Computed values

We ran DFT-r2SCAN on RbCdP (P4/nmm) and found that its CBM effective mass is 0.19 m_e.
We ran MS2 on Bi$_{2}$Ag$_{3}$Rb$_{2}$Fr (R$\bar{3}$m) and found that its CBM effective mass is 0.27 m_e.
We ran optB88-vdW on Cd$_{2}$Cs$_{2}$SSe$_{2}$ (C2/m) and found that its CBM effective mass is 0.23 m_e.
When Mg$_{6}$SeS$_{5}$ (P$\bar{6}$2m) is calculated with r²SCAN+D4, the CBM effective mass is 0.42 m_e.
We ran DFT-HSE06 on HgCdSSe (P3m1) and found that its CBM effective mass is 0.07 m_e.
When BeMgCd$_{4}$S$_{2}$Se$_{4}$ (Cm) is calculated with SCAN+rVV10, the CBM effective mass is 0.15 m_e.
We ran r²SCAN+D3(BJ)-ATM+SOC on Cs2CaCl2I2 (I4/mmm) and found that its CBM effective mass is 0.82 m_e.
When ZnCdTl$_{2}$F$_{6}$ (P4/mmm) is calculated with optB88-vdW, the CBM effective mass is 0.54 m_e.
When Pd$_{2}$SrRaO$_{6}$ (P3m1) is calculated with DFT-PBEsol, the CBM effective mass is 3.22 m_e.
We ran DFT-PBEsol on AuBa$_{2}$As (R3m) and found that its CBM effective mass is 0.37 m_e.
When BAl$_{3}$P$_{2}$As$_{2}$ (Pmm2) is calculated with DFT (LDA), the CBM effective mass is 0.36 m_e.
When AuSiAs (R3m) is calculated with DFT-r2SCAN, the CBM effective mass is 0.18 m_e.
When GaTlLi$_{2}$Te$_{4}$ (I$\bar{4}$) is calculated with DFT-HSE06 (remark: doubtful), the CBM effective mass is 0.48 m_e.
We ran DFT-PBEsol on TiSi$_{2}$C$_{3}$ (P3m1) (remark: doubtful) and found that its CBM effective mass is 1.00 m_e.
When magnesium orthogermanate (Mg$_{2}$GeO$_{4}$) (P$\bar{3}$m1) is calculated with r²SCAN+D3(BJ), the CBM effective mass is 0.40 m_e.
When BeCdSSe (P3m1) is calculated with DFT-r2SCAN, the CBM effective mass is 0.24 m_e.